Simulation summary

Q: What does DFT (LDA) give for NbTaLi8K2O10 [P1] (+0.8% biaxial strain in the (010) plane)?
A: The cell volume per atom is 10.4 A^3/atom.

Task: estimate the DFT (r2SCAN) result for Ge5Si [Imm2].
Answer: lowest Γ-point phonon frequency excluding acoustic modes (imaginary reported as negative) 85.65 cm⁻¹

Task: estimate the PBE+D3(BJ) result for Ga2NP [Cm] (+1.5% uniaxial strain along [001], other dimensions held).
Answer: energy difference ΔE with respect to the unstrained lattice 2.009 meV per atom and stress along the uniaxial loading direction (positive for tension) 2.721 GPa

Task: estimate the r2SCAN+rVV10 result for ordered InSe0.75S0.25 [P3m1] (remark: without LO-TO splitting).
Answer: highest Γ-point phonon frequency 267 cm⁻¹